CaPbCu₂F₈ [No. 82]
functional: DFT (r2SCAN)
sizes of spin moments (with spin-orbit coupling, Cu): 0.76 μB

Sr₄Si₂₃ [No. 223]
functional: DFT (r2SCAN)
energy of formation: -0.10 eV/atom

Na₂USnS₄ [No. 10]
functional: r²SCAN shifted to the HSE06 gap
computed onset above band gap: 0.31 eV
onset of direct absorption at 10 per μm: 2.47 eV
direct absorption at 589 nm: 0.94 per μm
efficiency of an ideal solar cell 0.5 μm thick by direct absorption: 17.3 %

Sr₃Ir₂Ga₂ [No. 57]
functional: DFT (r2SCAN)
energy of formation: -0.52 eV/atom

CaMg2AsP [P3m1]
functional: DFT (r2SCAN)
distance to the next valence band: 0.01 eV

Cr4AlC2P [P-6m2]
functional: DFT (r2SCAN)
mean Bader basin volume (Cr): 9.8 Å³
mean Bader basin volume (Al): 14.8 Å³
mean Bader basin volume (C): 10.0 Å³
mean Bader basin volume (P): 15.3 Å³

Ca₆MgIn [No. 139]
functional: DFT (r2SCAN)
nearest neighbours (Ca–In): 3.36 Å
nearest neighbours (Ca–Mg): 3.36 Å
nearest neighbours (Ca–Ca): 3.87 Å

TeO₂F₂ [No. 123]
functional: r²SCAN+rVV10
energy above hull: 133 meV/atom
cohesive energy: 3.44 eV/atom
density: 3.66 g/cm³
formation energy with spin-orbit coupling: -1.431 eV/atom